With r2SCAN ΔSCF on r2SCAN+rVV10 geometries, we obtain for a C atom (bonded to 2 H, O and C; one of 4 alike) of intact adsorbed Hf(OEt)4 on adsorbate-free Mo(110) (surface coverage 0.65 nm⁻²) (remark: not checked against measurements) a core-level C 1s binding-energy shift (relative to C bonded to 2 H, O and C in gaseous Hf(OEt)4, after adding the adsorbate-free surface's work function) of -1.09 eV, an initial-state part of the C 1s shift (relative to C bonded to 2 H, O and C in gaseous Hf(OEt)4, after adding the adsorbate-free surface's work function) of 1.23 eV and a final-state (screening) part of the C 1s shift (relative to C bonded to 2 H, O and C in gaseous Hf(OEt)4, after adding the adsorbate-free surface's work function) of -2.32 eV.

Calculations on a C atom (in C12H14Hf; bonded to H, 2 C and Hf; one of 8 alike) of the adsorbed product of the step O-H* + O-Hf(MeCp)2(OMe)* → (O)2Hf(MeCp)2* + MeOH (earlier: Hf(MeCp)2Me(OMe) binds at O-H and loses Me as CH4) on surface-hydroxylated m-HfO₂(1̄11) (2.3 OH_t and 2.3 OH_br per nm²) (surface coverage 0.76 nm⁻²) with r2SCAN ΔSCF on r2SCAN+rVV10 geometries (remark: not checked against measurements; the product may have lower forms) yield a core-level C 1s binding-energy shift (relative to C bonded to H, 2 C and Hf in gaseous Hf(MeCp)2Me(OMe), a mean over 4 such atoms) of -0.09 eV, an initial-state part of the C 1s shift (relative to C bonded to H, 2 C and Hf in gaseous Hf(MeCp)2Me(OMe), a mean over 4 such atoms) of 0.83 eV and a final-state (screening) part of the C 1s shift (relative to C bonded to H, 2 C and Hf in gaseous Hf(MeCp)2Me(OMe), a mean over 4 such atoms) of -0.92 eV.

With r2SCAN ΔSCF on r2SCAN+rVV10 geometries, we obtain for a C atom (bonded to H and 2 N) of intact adsorbed imidazole on hydroxyl-covered monoclinic ZrO₂(1̄11) with a bridging OH density of 4.5 × 10¹⁴ cm⁻² (surface coverage 0.75 nm⁻²) (remark: not checked against measurements) a core-level C 1s binding-energy shift (relative to C bonded to H and 2 N in gaseous imidazole) of -0.38 eV, an initial-state part of the C 1s shift (relative to C bonded to H and 2 N in gaseous imidazole) of 0.95 eV and a final-state (screening) part of the C 1s shift (relative to C bonded to H and 2 N in gaseous imidazole) of -1.33 eV.

With RPBE ΔSCF on r2SCAN+rVV10 geometries, we obtain for a C atom (bonded to 3 H and C; 3.2 Å above the adsorbate-free surface's top heavy atom; one of 5 alike) of intact adsorbed W(NtBu)2(NMe2)2 on bare (001) surface of C54-TiSi₂ (surface coverage 0.64 nm⁻²) (remark: not checked against measurements; the thin slab distorts; the surface is metastable, as it has a lower form; partly dissociated, with a bond stretched by over 18%; a bond of the surface opens) a core-level C 1s binding-energy shift (relative to C bonded to 3 H and C in gaseous W(NtBu)2(NMe2)2, after adding the adsorbate-free surface's work function) of -1.68 eV.

Calculations on a C atom (in C2H5Zn; bonded to 3 H and C) of the adsorbed product of the step Ge-H* + ZnEt2 → Ge-ZnEt* + C2H6 on H-terminated Ge(100)-(2×1) (one H per dimer atom) (surface coverage 0.78 nm⁻²) with r2SCAN ΔSCF on r2SCAN+rVV10 geometries (remark: not checked against measurements; the product may have lower forms) yield a core-level C 1s binding-energy shift (relative to C bonded to 3 H and C in gaseous ZnEt2) of -1.13 eV, an initial-state part of the C 1s shift (relative to C bonded to 3 H and C in gaseous ZnEt2) of 0.34 eV and a final-state (screening) part of the C 1s shift (relative to C bonded to 3 H and C in gaseous ZnEt2) of -1.47 eV.

With CCSD(T) with a fixed core hole on r2SCAN+rVV10 geometries, we obtain for a C atom (bonded to 3 H and C; one of 2 alike) of gaseous diethyl ether (Et2O) (isolated molecule) a core-level C 1s binding-energy shift (relative to C bonded to 4 H in gaseous CH4) of -0.21 eV.

Calculations on a C–C defect pair (C_B–C_B) in BN in F4̄3m, cubic (charge 0, atom: C with 3 N at 1.47 Å and 1 C at 1.53 Å, part of the defect) with HSE06 ΔSCF on r2SCAN geometries (remark: such values missed their lab check) yield a core-level C 1s binding-energy shift (relative to C on N's site at charge -1) of 7.88 eV.

With r2SCAN ΔSCF on r2SCAN+rVV10 geometries, we obtain for a C atom (in C4H9O; bonded to 2 H and 2 C; one of 2 alike) of reacted butanal (turned into C4H9O (with H from the slab, on Si)) on H/Si₀.₅Ge₀.₅(100)-(2×1) with two H per dimer, one on each atom (surface coverage 0.82 nm⁻²) (remark: not checked against measurements; one random arrangement of the alloy; other products may be lower) a core-level C 1s binding-energy shift (relative to C bonded to 2 H and 2 C in gaseous butanal, a mean over 2 such atoms) of -1.81 eV, an initial-state part of the C 1s shift (relative to C bonded to 2 H and 2 C in gaseous butanal, a mean over 2 such atoms) of -0.24 eV and a final-state (screening) part of the C 1s shift (relative to C bonded to 2 H and 2 C in gaseous butanal, a mean over 2 such atoms) of -1.57 eV.

Calculations on a C atom (in C8H23N2Si; bonded to 3 H and C; 4.0 Å above the adsorbate-free surface's top heavy atom; one of 2 alike) of reacted SiH2(NEt2)2 (turned into C8H23N2Si (with H from the slab, on Ru)) on Ru(0001) surface with a monolayer of hydrogen adsorbed at fcc hollow sites (surface coverage 0.63 nm⁻²) with r2SCAN ΔSCF on r2SCAN+rVV10 geometries (remark: not checked against measurements; other products may be lower; the hole is probably overscreened in this small cell) yield a core-level C 1s binding-energy shift (relative to C bonded to 3 H and C in gaseous SiH2(NEt2)2, after adding the adsorbate-free surface's work function) of 0.59 eV and a final-state (screening) part of the C 1s shift (relative to C bonded to 3 H and C in gaseous SiH2(NEt2)2, after adding the adsorbate-free surface's work function) of -1.42 eV.

Calculations on a C atom (bonded to 2 C at 1.64 to 1.65 Å and 1 Si at 1.82 Å; 0.7 Å from the defect's centre; 1.2 Å into the 4H-SiC from the interface) at a Si vacancy (charge -2; 0.7 Å into the 4H-SiC from the interface) in a stack of SiO₂ on (112̄0) 4H-SiC with r2SCAN ΔSCF on HSE06 geometries (remark: atoms' shifts narrowly missed their lab check; one small model of the interface; atoms move off their sites; not converged with the cell's size) yield a core-level C 1s binding-energy shift (relative to the mean line inside the 4H-SiC without the defect) of 0.68 eV.

Calculations on a C atom (in C2H6In; bonded to 3 H and In; C-In 2.15 Å) of reacted InMe3 (split into C2H6In (on F and O) and CH3 (on Zn)) on fluorinated wurtzite ZnO(101̄0) slab, 11.9 F per nm² (surface coverage 0.75 nm⁻²) with PBEsol ΔSCF on r2SCAN+rVV10 geometries (remark: not checked against measurements; the surface is metastable, as it has a lower form; other products may be lower) yield a core-level C 1s binding-energy shift (relative to C bonded to 3 H and In in gaseous InMe3) of 0.58 eV.

With PBEsol ΔSCF on r2SCAN+rVV10 geometries, we obtain for a C atom (bonded to O and 2 C) of intact adsorbed hexafluoroacetylacetone (enol) on clean (101̄0) surface of AlN (surface coverage 1.08 nm⁻²) (remark: not checked against measurements; at best metastable, as a reacted form is lower; less sure, as electrons probably drifted into a level that the hole pulls down) a core-level C 1s binding-energy shift (relative to C bonded to O and 2 C in gaseous Hhfac, 1.23, 1.43 and 1.54 Å from its heavy neighbours) of -2.58 eV.

Calculations on a Si–O defect pair (Si_C–Oᵢ) in 4H-SiC (4H polytype, charge 0, on the C site with 4 Si at 1.89 Å, atom: C with 4 Si at 1.80 to 1.95 Å and 1 O at 2.30 Å, 2.3 Å from the defect) with r2SCAN ΔSCF (remark: such values missed their lab check) yield a core-level C 1s binding-energy shift (relative to the same site in the perfect crystal) of -0.47 eV, a core-level C 1s binding-energy shift (relative to the mean over C's sites in the perfect crystal) of -0.50 eV, an initial-state part of the C 1s shift (relative to the same site in the perfect crystal) of -0.45 eV and a final-state (screening) part of the C 1s shift (relative to the same site in the perfect crystal) of -0.02 eV.

Calculations on a C atom (bonded to 2 O and C) of intact adsorbed acetic acid on adsorbate-free Pt(111) (surface coverage 0.94 nm⁻²) with RPBE ΔSCF on r2SCAN+rVV10 geometries (remark: not checked against measurements) yield a core-level C 1s binding-energy shift (relative to C bonded to 2 O and C in gaseous AcOH, after adding the adsorbate-free surface's work function) of -1.90 eV.

With PBEsol ΔSCF on r2SCAN+rVV10 geometries, we obtain for a C atom (in C6H18N3Si; bonded to 3 H and N; C-N 1.45 Å) of reacted SiH(NMe2)3 (split into C6H18N3Si (on Ir) and H (on Ir)) on adsorbate-free Ir(111) (surface coverage 0.98 nm⁻²) (remark: not checked against measurements; other products may be lower; the hole is probably overscreened in this small cell) a core-level C 1s binding-energy shift (relative to C bonded to 3 H and N in gaseous SiH(NMe2)3, after adding the adsorbate-free surface's work function) of 0.13 eV.

Calculations on a C atom (in C9H17HfN2O3; bonded to H, 2 C and Hf; one of 5 alike) of the adsorbed product of the step O-Hf(C5H5)(NMe2)2* + O3 → O-Hf(C5H5)(NMe2)(NMeCH2-OOOH)* (earlier: HfCp(NMe2)3 binds at O-H and loses NMe2 as HNMe2) on α-cristobalite SiO2(101) with 4.9 single silanols per nm² (coverage 0.61 per nm²) with PBEsol ΔSCF on r2SCAN+rVV10 geometries (remark: not checked against measurements; the product may have lower forms) yield a core-level C 1s binding-energy shift (relative to C bonded to H, 2 C and Hf in gaseous HfCp(NMe2)3) of 0.30 eV.